At the r²SCAN-D4//ωB97X-D3(BJ) level, the gas-phase dissociative electron attachment e⁻ + i-C3F7CN → i-C3F7⁻ + CN (parent molecule: heptafluoroisobutyronitrile) (remark: not checked against measurements) shows a thermochemical threshold at 0 K of 2.11 eV.